Computed values

With MACE-MPA-0 (machine-learned potential), we obtain for the (100) surface plane of beta-Sn-type indium(III) antimonide (11.6 Å thick film) a surface energy γ of 0.26 J/m².

Calculations on the (100) surface plane of tetragonal tungsten(VI) oxide (P4/ncc, No. 130) (13.2 Å thick film) with GGA-PBEsol yield a surface energy γ of 0.97 J/m².

Calculations on the (101̄0) surface plane of AgKBr₂ (P3̄m1, No. 164) (3.7 Å thick film) with r²SCAN yield a surface energy γ of 0.18 J/m².

With DFT-LDA, we obtain for the (11-20) surface of Ba2PCl (R-3m) (11.4 Å film) a surface energy γ of 0.71 J/m².

Calculations on the (0001) surface plane of C40 niobium disilicide (13.1 Å thick film) with revPBE (remark: doubtful: it includes the strain energy of another functional's geometry) yield a surface energy γ of 2.11 J/m².

Calculations on the (001) surface plane of NiPdSi₂ (P2₁, No. 4) (9.3 Å thick film) with MACE-MPA-0 (machine-learned potential) yield a surface energy γ of 0.92 J/m².

Calculations on the (100) surface plane of BiCuAu (P4/nmm, No. 129) (8.4 Å thick film) with MACE-MPA-0 (machine-learned potential) yield a surface energy γ of 0.58 J/m².

With GGA-PBEsol, we obtain for the (001) surface plane of ordered Hf₀.₂Ti₀.₈N (Immm, No. 71) (7.6 Å thick film) a surface energy γ of 3.00 J/m².

Calculations on the (100) surface plane of TaTi₂LaO₈ (I4̄m2, No. 119) (10.6 Å thick film) with PW91 (remark: doubtful: it includes the strain energy of another functional's geometry) yield a surface energy γ of 0.22 J/m².

With GGA-PBE, we obtain for the (101̄0) surface plane of hexagonal palladium silicide (17.0 Å thick film) a surface energy γ of 1.41 J/m².

Calculations on the (110) surface plane of rock-salt silver(I) chloride (Fm3̄m, No. 225) (3.9 Å thick film) with PET-OMAD-S+D3(BJ) (machine-learned potential) yield a surface energy γ of 0.57 J/m².

With MACE-MPA-0 (machine-learned potential), we obtain for the (010) surface of TaW (Cmmm) (13.9 Å film) a surface energy γ of 2.78 J/m².

Calculations on the (0001) surface plane of Li₃Bi (lithium bismuthide) (P6₃/mmc, No. 194) (8.5 Å thick film) with GGA-PBE yield a surface energy γ of 0.32 J/m².

With PET-OMAD-S (machine-learned potential), we obtain for the (10-10) surface of Be2Mn (P63/mmc) (3.6 Å film) a surface energy γ of 3.25 J/m².

With GGA-PBEsol, we obtain for the (001) surface plane of GaSc₂N₃ (I4/mmm, No. 139) (6.6 Å thick film) a surface energy γ of 1.09 J/m².

With GGA-PBE, we obtain for the (001) surface plane of PtRu₂ (Immm, No. 71) (12.2 Å thick film) (remark: doubtful: it includes the strain energy of another functional's geometry) a surface energy γ of 3.23 J/m².

With BLYP, we obtain for the (0001) surface plane of A-type yttria (P3̄m1, No. 164) (11.6 Å thick film) a surface energy γ of 0.64 J/m². In the lab, Y2O3 (cubic, Ia-3) shows a mean surface energy of 1.66 J/m² (surface enthalpy).

With DFT-LDA, we obtain for the (110) surface plane of ordered Sc₀.₅Al₀.₅N (P4/mmm, No. 123) (6.5 Å thick film) (remark: doubtful: it includes the strain energy of another functional's geometry) a surface energy γ of 1.51 J/m².

Calculations on the (010) surface plane of FeTeS (Pmn2₁, No. 31) (9.6 Å thick film) with GGA-PBEsol (remark: doubtful) yield a surface energy γ of 1.43 J/m².

Calculations on the (11-20) surface of CdZn3O4 (P3m1) (5.0 Å film) with MACE-MPA-0 (machine-learned potential) yield a surface energy γ of 0.79 J/m².

With revPBE, we obtain for the (112̄0) surface plane of SnZnCTe (R3m, No. 160) (5.7 Å thick film) (remark: doubtful: it includes the strain energy of another functional's geometry) a surface energy γ of 0.19 J/m².

Calculations on the (001) surface plane of Ag₂Pd (Immm, No. 71) (17.3 Å thick film) with PET-MAD-S 1.6 (machine-learned potential) yield a surface energy γ of 1.18 J/m².

With CHGNet 0.3.0 (machine-learned potential), we obtain for the (111) surface plane of Fe (iron) (Fm3̄m, No. 225) (5.9 Å thick film) a surface energy γ of 1.32 J/m². Measurements on Fe (δ, Im-3m) find a mean surface energy of 2.08 J/m² (at the melting point).

With PET-OMat-S (machine-learned potential), we obtain for the (100) surface plane of NiCaGeH (P4/nmm, No. 129) (3.9 Å thick film) a surface energy γ of 0.83 J/m².